Simulation summary

Within ωB97M-V/C-PCM//B3LYP-D4, the oxidation of the Ge–H bond in the SiGe cluster model GeH(SiH3)F–H by H2O2 in aqueous solution (multistep oxidation in 1 M etchant with 3 extra explicit solvent waters) (remark: this method missed its lab check; probably too high, as this functional overestimates saddles with a long O-O bond) is found to have a TS2 free energy at 25 °C referenced to infinitely separated reactants (H-O bond making, Ge-H and O-O bond breaking) of 141.8 kJ mol⁻¹.

An N atom (bonded to 1 Al at 2.02 Å, 4 Ti at 2.14 to 2.23 Å and 1 Hf at 2.33 Å; bonded to the added Al; in the electrode's outer plane against the amorphous HfO2) at Al on Ti's site (in the electrode's outer plane against the amorphous HfO2) in a stack of a-HfO2/a-SiO2 between TiN(001) electrodes with 1.7 extra O atoms per nm² was studied in r2SCAN ΔSCF (remark: atoms' shifts narrowly missed their lab check; one small model of the interface), where its N 1s CEBE (zero at EF, scale calibrated to one measured line) equals 396.92 eV and its N 1s binding energy shift with respect to the average peak position within the electrode without the defect equals -0.26 eV.

Within HSE06 on r2SCAN+rVV10 geometries, rs-AlN with 41.7 cation% Lu (cell and ions relaxed to zero stress, single Al28Lu20N48 SQS cell) (remark: this method missed its lab check) is found to have a theoretical band-gap energy (counting any defect levels) of 2.38 eV.

Within RPBE//rev-vdW-DF2, SiH3SiH2 adsorbed on Si-terminated CoSi2(111) precovered with 6.3 CH2CHCH2 per nm² (1.12 nm² cell) (remark: the same calculation in rev-vdW-DF2 missed its lab check on clean surfaces; the surface itself rearranges; the layer rearranges into a higher form than its reference, and a lower one may exist; a bond is so stretched that an adsorbate may be little more than its pieces; the search may have missed a lower arrangement of the layer) is found to have an E_ads − E_ads(clean surface), positive if weaker of 2.39 eV.

Within DFT (r2SCAN), the N_O defect in a-In-Ga-Zn-O with a cation ratio of In:Ga:Zn = 1:1:2 (at an O site with original bond lengths of 1.79 and 1.85 Å (Ga–O) and 1.94 Å (Zn–O)) (remark: a learned potential made the glass; not checked against measurements, and a related check on crystals missed; one site in one model) is found to have a reaction energy for filling the oxygen vacancy with ½N2 (charge state 0 → -1, Fermi level at the CBM, negative if favorable) of 0.44 eV and a reaction energy for filling the oxygen vacancy with ½N2 (charge state +2 → -1, Fermi level at the CBM, negative if favorable) of 0.76 eV.

Ge-doped 4H-SiC (P6₃mc, 1.56% of Si sites substituted, 7.6×10²⁰ cm⁻³) (neutral impurity under periodic boundary conditions, hexagonal-layer site surrounded by 4 C, site-symmetry group 3m, cell held at the undoped r2SCAN lattice, without spin-orbit coupling) was studied in DFT (r2SCAN) (remark: not checked against measurements; another form is close in energy, and other methods may prefer it), where its cell volume times rms matrix element of the dopant potential between conduction states separated by 1.18 Å⁻¹ and lying 0.00 eV from the band edge equals 5 eV Å³.

Within ωB97X-D3(BJ), gaseous SnCl⁺ (singlet, cation of: tin monochloride) is found to have a zero-point energy correction of 0.028 eV and an ω_harm of 445 cm⁻¹.

S bound to the Sc vacancy in cubic scandium trialuminide (Al3Sc) (space group Pm-3m) (S coordination: 4 Al + 1 Sc, vacancy E_f included, S ref.: H2S with H2 evolved, Sc ref.: pure element) was studied in DFT (r2SCAN) (remark: not checked against measurements), where its solution energy without ZPE correction equals 2.99 eV and its E_sol (with ZPE) equals 2.90 eV.

Within DFT (r2SCAN), the F_C defect in cubic diamond (carbon) (charge-neutral, 1 unpaired spin) is found to have a minimum principal value of the onsite force-constant tensor Φii of the fluorine atom of 11.7 eV/Å², a middle eigenvalue of the on-site force-constant matrix of F of 12.3 eV/Å² and a F self-force constant along the stiffest principal axis of 40.9 eV/Å².

Zn/1H-WSe2 monolayer with one upper-face Se monovacancy (one Zn atom, no substrate) was studied in RPBE on r2SCAN+rVV10 geometries (remark: the same calculation in r2SCAN+rVV10 missed its lab check), where its E_bind at the most favourable binding site, free-atom reference, positive when bound equals -0.25 eV, its energy at the penetration transition state, referenced to the free atom equals 4.53 eV, its energy at the global minimum site vs. adatom on the pristine sheet equals 0.12 eV and its ETS for penetration vs. adatom on the pristine sheet equals 4.40 eV.

The reaction TiCl4 → TiCl4* (between the inhibitors) at a full inhibitor layer of butanethiol (bound by BuSH → C4H9S* + ½ H2; 5.7 per nm²), less one molecule per cell, on Ru(0001) (clean surface) (1.57 nm² slab cell, gas phase at 10 Pa) was studied in transition-state theory on rev-vdW-DF2//r2SCAN+rVV10 (remark: not checked against measurements; each molecule is taken to wait as the bound ion; from a constrained structure, not a true saddle; the inhibitors move aside, over an unknown barrier; the top may be a constrained point on the way into the layer; with estimated vibrations), where its log kb (base 10, backward reaction, s⁻¹) at 250 °C equals -4.4 and its log10 of the reaction probability at 250 °C equals -5.5.

a single gas-phase pair of neutral Rh and In atoms (lowest-lying state found, measured from the free-atom dissociation limit) was studied in scalar-relativistic Hartree-Fock (remark: not checked against measurements), where its V(r = 0.35 Å) equals 8602.9 eV, its V(r = 0.4 Å) equals 5914.5 eV, its V(r = 0.45 Å) equals 4253.7 eV, its V(r = 0.5 Å) equals 3158.6 eV, its V(r = 0.6 Å) equals 1808.9 eV and its V(r = 0.7 Å) equals 1033.9 eV.